RPBE//rev-vdW-DF2 run on the reaction cyclo[C(CHCH)CCCHCH]* + O* → cyclo[C(CHC)CCCHCH]* + OH* on Ru(10-15) finished: activation barrier from the separately adsorbed reactants = 1.44 eV